missing O atom with F added, near the boundary of amorphous La2O3 on amorphous SiO2, 1.8 Å into the a-La2O3 from interface 1 | r²SCAN (remark: one site in one model; the defect moves or rebonds away from this site; a lower structure may be missing; includes a wider rearrangement of the stack; not checked against measurements) | binding energy (positive if bound) relative to interstitial F 5.2 Å into the amorphous La2O3 (Fermi level at mid-gap of amorphous La2O3): 0.10 eV